DFT results

Compound; Symmetry; Theory; Resistivity's change with a tenth of the assumed scattering rate [%]; Paramagnet's power factor at 600 K by DMFT [μW/(cm K²)]; Paramagnet's electronic thermal conductivity at 600 K by DMFT [W/(m K)]
Cr5Se8; C2/m; r2SCAN+DMFT at 600 K with a fixed double counting; 27; 4.7; 2.0
Mn3Fe13; Amm2; r2SCAN+DMFT at 600 K with a fixed double counting; 9; 0.0; 18.6